Simulation summary

| Formula | Space group | Theory | Theoretical band gap with SOC [eV] |
|---|---|---|---|
| Ca2Ag3Sn4 | Fmmm | r2SCAN meta-GGA | 0.00 |